Simulation summary

Within HSE06, Mg2RhAu (space group P4/mmm, tetragonal) is found to have a density of states within about 0.4 eV of the Fermi energy of 0.226 states/eV per atom. HfTiS3Se (space group P-1, triclinic) was studied in rVV10 (remark: doubtful: it relaxed to a cell whose proportions differ from the given one's by over 8%), where its density of states within about 0.4 eV of the Fermi energy equals 0.206 states/eV per atom. Pb substituting for Ti (Pb_{Ti}) in Ti2GaN MAX phase (6.25% Pb doping) was studied in r2SCAN+rVV10+SOC, where its density of states within about 0.4 eV of the Fermi energy equals 0.424 states/eV per atom. Within PBEsol, Sr3Al2SnGe (space group Imm2, orthorhombic) is found to have a density of states within about 0.4 eV of the Fermi energy of 0.356 states/eV per atom. D03 Cu3Al was studied in AM05, where its density of states within about 0.4 eV of the Fermi energy equals 0.273 states/eV per atom. Within r2SCAN-L, neutral interstitial Li (Li_{i}) in Hf2S2SeTe (space group P1, triclinic) (supercell of 24 atoms) is found to have a density of states within about 0.4 eV of the Fermi energy of 0.276 states/eV per atom. Within LDA, neutral Se on the As site (Se_{As}) in a sheet of MnAsSe4 (supercell of 36 atoms) is found to have a density of states within about 0.4 eV of the Fermi energy of 0.349 states/eV per atom, a DOS spin polarization near EF of 2.16 %, a total magnetic moment per cell of 14.18 μB and a largest on-site spin moment of 2.775 μB. Within LDA, neutral interstitial O (O_{i}) in IrCo3Si2 (space group Pmc2_1, orthorhombic) (supercell of 24 atoms) is found to have a density of states within about 0.4 eV of the Fermi energy of 0.949 states/eV per atom, a DOS spin polarization near EF of -15.50 %, a total magnetic moment per cell of 4.786 μB and a largest on-site spin moment of 0.678 μB. YGa4Al (space group Pmma, orthorhombic) was studied in r2SCAN, where its density of states within about 0.4 eV of the Fermi energy equals 0.342 states/eV per atom. RhAg7 (space group Fm-3m, cubic) was studied in WC, where its density of states within about 0.4 eV of the Fermi energy equals 0.491 states/eV per atom. Ni substituting for Ge in beta-MoGe2 (space group I4/mmm) (1 in 18) was studied in r2SCAN, where its density of states within about 0.4 eV of the Fermi energy equals 0.392 states/eV per atom. A neutral Ni vacancy defect (Vac_{Ni}) (site 1 of 5) in FePt3Ni8 (space group P2/m, monoclinic) (supercell of 24 atoms) was studied in HSE06, where its density of states within about 0.4 eV of the Fermi energy equals 0.369 states/eV per atom, its DOS spin polarization near EF equals -44.96 %, its total magnetic moment per cell equals 22.99 μB and its largest on-site spin moment equals 3.609 μB. Mo substituting for Hf (Mo_{Hf}) (14-fold site) in Hf3AlN (space group Cmcm, orthorhombic) (1 out of 18) was studied in r2SCAN+rVV10+SOC, where its density of states within about 0.4 eV of the Fermi energy equals 0.460 states/eV per atom. W substituting for Ta in Ta2Nb4Si5 (space group C2/c) (1 in 8) was studied in SG4, where its density of states within about 0.4 eV of the Fermi energy equals 0.525 states/eV per atom. The neutral Au self-interstitial (Au_{i}) in MnAu14Ge (space group Amm2, orthorhombic) (supercell of 32 atoms) was studied in vdW-DF-C09, where its density of states within about 0.4 eV of the Fermi energy equals 0.341 states/eV per atom, its DOS spin polarization near EF equals -9.32 %, its total magnetic moment per cell equals 8.249 μB and its largest on-site spin moment equals 4.071 μB. Sr3Al2Sn4 (space group C2/m) was studied in r2SCAN, where its density of states within about 0.4 eV of the Fermi energy equals 0.155 states/eV per atom. In substituting for Pd (In_{Pd}) (next to 4 Ag, 2 Nb and 6 Pd) in NbPd5Ag2 (space group I4/mmm, tetragonal) (1 out of 20) was studied in HSE06, where its density of states within about 0.4 eV of the Fermi energy equals 0.352 states/eV per atom. A neutral Si vacancy defect (Vac_{Si}) in Sr2Mg2SiGe (space group P4mm, tetragonal) (supercell of 24 atoms) was studied in HISS, where its density of states within about 0.4 eV of the Fermi energy equals 0.277 states/eV per atom. MnWFeB2 (space group Cmmm, orthorhombic) was studied in PBEsol+SOC, where its density of states within about 0.4 eV of the Fermi energy equals 0.787 states/eV per atom, its largest on-site spin moment equals 1.349 μB, its highest atom-resolved orbital moment mL in absolute value equals 0.034 μB and its ΔH_mix relative to Mn2FeB2 (P4/mbm) and W2FeB2 (P4/mbm) equals 22.39 meV per atom. Within rev-vdW-DF2, As substituting for S (As_{S}) (site 3 of 3) in TiPtS3Te (space group P3m1, trigonal) (8.33% As doping) is found to have a density of states within about 0.4 eV of the Fermi energy of 0.502 states/eV per atom. Within r2SCAN, YAuGe (space group Cmcm) is found to have a density of states within about 0.4 eV of the Fermi energy of 0.367 states/eV per atom. Within r2SCAN, Ca substituting for Mg (Ca_{Mg}) in MgRu2Al3 (space group P4/mmm, tetragonal) (1 out of 9) (remark: doubtful) is found to have a density of states within about 0.4 eV of the Fermi energy of 0.243 states/eV per atom. EuS2 (space group Immm) was studied in SOGGA, where its density of states within about 0.4 eV of the Fermi energy equals 1.489 states/eV per atom, its DOS spin polarization near EF equals 95.68 % and its largest on-site spin moment equals 6.227 μB. A neutral Ni vacancy (9-fold site) in SrY2Ni4Ga2 (space group C2/m) (27-atom cell) was studied in r2SCAN+rVV10, where its density of states within about 0.4 eV of the Fermi energy equals 0.630 states/eV per atom.